Computed values

ScAu4Zn3 (space group P4/mmm, tetragonal), V_Zn^0 center (site 2 of 3), supercell size: 32 atoms / HISS / density of states N(E) averaged over approximately E_F ± 0.4 eV: 0.264 states/eV per atom
Mg7Pd2Ag (space group P3m1, trigonal), (11-20) slab, 4.6 Å thick / HSE06 hybrid DFT / computed bandgap energy: 0.00 eV
Rh3Pt (space group P4/mmm, tetragonal), (110) slab, 7.6 Å thick / r2SCAN+rVV10 / density of states N(E) averaged over approximately E_F ± 0.2 eV: 1.702 states/eV per atom
La3Ag2Zn (space group P4/mmm, tetragonal), (110) slab, 10.6 Å thick / HSE06 hybrid DFT (remark: doubtful: it includes the strain energy of another functional's geometry) / E_surf: 0.83 J m⁻²
SrPtAl6 (space group P4/mmm, tetragonal), Ag_Pt center, 1/4 substitution / DFT-LDA / density of states N(E) averaged over approximately E_F ± 0.4 eV: 0.292 states/eV per atom
Ti2VGe6 (space group C222) / PBEsol+DMFT / computed bandgap energy: 0.00 eV
YNbSi (space group P4/nmm, tetragonal), (100) slab, 5.9 Å thick / HSE06 hybrid DFT / work function φ: 3.63 eV
La4SnSe3 (space group I4/mmm, tetragonal), (100) slab, 15.4 Å thick / HSE06 hybrid DFT (remark: doubtful: it includes the strain energy of another functional's geometry) / E_surf: 0.52 J m⁻²
TaW2MoP4 (space group P-6m2, hexagonal), Cl_P center (next to 3 Ta and 3 W), 1/16 substitution / r2SCAN+SOC (remark: doubtful: it includes the strain energy of another functional's geometry) / ΔE_sub: 3.12 eV
Fr2SnI4 (space group I4/mmm) / HSE06 hybrid DFT / computed bandgap energy: 1.45 eV
SrPdZnSn2 (space group P4/nmm), (100) surface, 4.5 Å film / OFR2 / density of states N(E) averaged over approximately E_F ± 0.2 eV: 0.587 states/eV per atom
PdAuAgIn (space group I-4m2), (100) surface, 10.4 Å film / optPBE-vdW (remark: doubtful: it includes the strain energy of another functional's geometry) / E_surf: 0.93 J m⁻²
SrLa2Mg3Pd6Hg3 (space group F222, orthorhombic) / SevenNet-0 (machine-learned potential) / transverse elastic wave velocity in the polycrystal: 1.459 km/s / Debye temperature Θ_D from the average sound velocity: 174.7 K
HfTa2Al2, (100)-oriented slab, ~11 Å thick, indexed on the ordered crystal's axes, outermost Al replaced by In / HSE06 hybrid DFT / work function φ: 4.30 eV
VNi2Al3 (space group P4/mmm, tetragonal), (110) slab, 7.8 Å thick / optB86b-vdW / work function φ: 4.71 eV
MgSn2Pb2Se5 (space group Cm, monoclinic) / SCAN+rVV10 / computed bandgap energy: 0.48 eV
Ni3In2Se2 (space group R-3m, rhombohedral), S_Se center, 1/8 substitution / DFT (PBEsol) / ΔE_sub: -0.44 eV
FeCo4 (space group R-3m, rhombohedral) / MEAM (force field) / bulk elastic modulus: 210 GPa
Ga3Al2N2P3 (space group Cm, monoclinic) / r2SCAN meta-GGA / atomic volume: 16.1 Å³/atom
La2RhNiB2N2 (space group P-4m2, tetragonal), Al_B center, 25% Al substitution / DFT-LDA / density of states N(E) averaged over approximately E_F ± 0.4 eV: 0.348 states/eV per atom
KCdSbCl6 (space group P312, trigonal) / MACE-MPA-0 (machine-learned potential) (remark: without LO-TO splitting) / ω_max(Γ): 242 cm-1
AlAsSe3 (space group C2/m), neutral Al-on-As antisite, 30-atom cell / DFT-LDA / computed maximum gap around the Fermi energy: 0.722 eV / computed ε(lowest unoccupied) − ε(highest occupied): 0.722 eV
CaMg8Rh4 (space group C2/m), neutral Rh interstitial, 26-atom cell / DFT (PBEsol) / density of states N(E) averaged over approximately E_F ± 0.4 eV: 0.538 states/eV per atom
SrIrZnSn (space group R3m, rhombohedral) / r2SCAN+rVV10 / density of states N(E) averaged over approximately E_F ± 0.4 eV: 0.407 states/eV per atom
Zr3AlN (space group Cmcm, orthorhombic) / HSE06 hybrid DFT / atomic volume: 17.3 Å³/atom
La3Ni4Ga2 (space group C2/m, monoclinic) / r2SCAN meta-GGA / lattice parameter along the a axis: 10.29 Å / unit-cell parameter b: 4.229 Å / length of lattice vector c: 8.176 Å
Ta2VPd9 (space group P4/mmm, tetragonal), Vac_Ta^0 center, supercell size: 24 atoms / r2SCAN meta-GGA (remark: not the ground state) / spin polarisation of the electronic states near the Fermi level: 39.76 % / total magnetization of the cell: 3.445 μB / maximum atom-resolved spin moment: 2.031 μB
HfZr2N (space group Immm, orthorhombic), (100) slab, 9.9 Å thick / HSE06 hybrid DFT / density of states N(E) averaged over approximately E_F ± 0.2 eV: 0.591 states/eV per atom
monoclinic FeAsO4, Co_Fe center, 1/8 substitution / HSEsol (remark: not the ground state) / computed maximum gap around the Fermi energy: 2.967 eV / computed ε(lowest unoccupied) − ε(highest occupied): 2.967 eV / total magnetization of the cell: 39 μB / maximum atom-resolved spin moment: 4.084 μB
Zr3Ti2Ag (space group P4/mmm, tetragonal) / EAM (force field) / atomic volume: 20.3 Å³/atom
AuAg2SiSe4 (space group I-42m) / r2SCAN+SOC (remark: doubtful: it includes the strain energy of another functional's geometry) / ΔE_f: -0.20 eV per atom
MgTl2SiTe4 (space group I-42m, tetragonal), V_Te^0 center, 32 atoms per supercell, pure elements as reference / DFT (PBEsol) / formation enthalpy: 1.84 eV